Simulation summary

| Compound | System | Functional | Remark | Reaction energy (each species adsorbed separately) [eV] |
|---|---|---|---|---|
| elementary step Ru(acac)(CO)* → Ru(CO)* + acac* over Ru(0001) | acac: acetylacetonate | optB88-vdW//rev-vdW-DF2 | this method puts whole depositions too far uphill | 0.30 |